First-principles data

At the HSE06 with r2SCAN's spin-orbit shift level, TiNBr on WS2 shows a calculated lower sheet's gap of 2.04 eV and a calculated upper sheet's gap of 1.60 eV.
At the HSE06 with r2SCAN's spin-orbit shift level, monolayer arsenene stacked on monolayer MoS2 shows a calculated lower sheet's gap of 2.07 eV and a calculated upper sheet's gap of 2.12 eV.